First-principles data

monoclinic Y3Sc2Al2N7 (space group C2/m), O substitutional on N (ON) (next to 3 Al and 3 Y), 1 out of 21 / r²SCAN (remark: doubtful) / net spin moment of the cell: 0.373 μB / largest spin moment on one atom: 0.034 μB
PtIn2 (space group Fm-3m), Li substituting for In, 1 in 16 / GGA-PBEsol / density of states within about 0.4 eV of the Fermi level: 0.385 states/eV per atom
Y4AsP2Se (space group P2/m), S substituting for Se, 1 in 4 / GGA-PBEsol / density of states within about 0.4 eV of the Fermi level: 0.224 states/eV per atom
rhombohedral SnGe3Si2N8 (space group R-3m), Ga substitutional on Si (GaSi), 1 out of 4 / r²SCAN / substitution energy: 2.40 eV
monoclinic K4NaLiP2 (space group C2/m) / PET-OMat-S+D3(BJ) (machine-learned potential) / elastic Debye temperature: 231.9 K
tetragonal BaMgAu2Ga (space group I-4m2) / rMS-RPBEl / density of states within about 0.4 eV of the Fermi level: 0.519 states/eV per atom
Ba3Sc2Bi4 (space group C2/m) / MS0 (remark: doubtful: it includes the strain energy of another functional's geometry) / formation energy: -0.87 eV per atom
V4CrFe3 (space group P4/mmm), neutral Cr vacancy, 32-atom cell / r²SCAN (remark: doubtful) / density of states within about 0.4 eV of the Fermi level: 0.765 states/eV per atom / spin polarisation near the Fermi level: 1.87 % / net spin moment of the cell: 5.103 μB / largest spin moment on one atom: 2.593 μB
hexagonal Y3Ni2CuAl3 (space group P-62m), (10-10) surface, slab thickness = 12.1 Å / MACE-MPA-0 (machine-learned potential) / surface energy: 1.35 J/m²
Mg2LaZn2, film with its surfaces parallel to the (100) planes, ≈9-Å-thick layer, indices in the ordered crystal's lattice basis / GGA-PBEsol / lattice constant a: 4.314 Å / lattice constant b: 11.99 Å / mean distance to the nearest neighbour: 2.717 Å / height between the outermost atoms: 6.435 Å
rhombohedral YSc4CuS8 (space group R3m), neutral missing Sc atom (VSc) (6-fold site), 28-atom cell, μ_i = μ_i(pure element) / PET-OMat-S (machine-learned potential) / formation energy: 7.45 eV
Fe3Pt (space group Pm-3n) / BLYP / density of states within about 0.4 eV of the Fermi level: 0.799 states/eV per atom / spin polarisation near the Fermi level: -59.33 % / largest spin moment on one atom: 2.774 μB; vs experiment: Fe3Pt (Cu3Au type, Pm-3m): ordered moment 2.7 μB (for Fe, 4.2 K, atomically ordered)
Cu2ZnSiSe4 (space group Pmn21), Sb substituting for Cu, 1 in 8 / LDA (remark: doubtful: it includes the strain energy of another functional's geometry) / substitution energy: 2.65 eV
CrRh5 (space group P-62m), (10-10) surface, 8.0 Å film / GGA-PBEsol / surface energy: 3.10 J/m²
tetragonal KMoPO5Cl (space group P4/nmm), Si substitutional on P (SiP), 1 out of 4 / GGA-PBEsol / net spin moment of the cell: 3 μB
rhombohedral TaMoS3Se (space group R3m), neutral missing Se atom (VSe), 24-atom host supercell / r²SCAN+D3(BJ) / mean outward shift of the defect site's first shell of neighbours: -0.029 Å / largest shift of a host atom: 0.061 Å
CaNiSb2 (space group P4/nmm), neutral Sb vacancy (4-fold site), 32-atom cell, from the pure elements / GGA-PBEsol / formation energy: 2.83 eV
RuRh3 (space group Pm-3m) / r²SCAN / density of states within about 0.2 eV of the Fermi level: 1.151 states/eV per atom / mean Fermi velocity: 5.183 10⁵ m/s
tetragonal WCoPt2 (space group I4/mmm) / r²SCAN+rVV10 (remark: doubtful: it includes the strain energy of another functional's geometry) / formation energy: -0.15 eV per atom
Sr3BeN2O (space group P4/mmm), Ga substituting for Be, 1 in 4 / r²SCAN / substitution energy: 2.32 eV
monoclinic CoCu3 (space group C2/m), (010) surface, slab thickness = 6.1 Å / GGA-PBEsol / magnetic moment: 0.39 μB per atom
monoclinic Ba2N2F (space group C2/c), (010) surface, slab thickness = 6.2 Å / r²SCAN / density of states within about 0.2 eV of the Fermi level: 0.583 states/eV per atom
orthorhombic BaPd2Al5 (space group Immm), (010) surface, slab thickness = 11.0 Å / HSEsol / work function: 3.45 eV
tetragonal SrLaRu2Ge2 (space group P4mm), neutral missing Sr atom (VSr), 24-atom cell, μ_i = μ_i(pure element) / r²SCAN / formation energy: 2.02 eV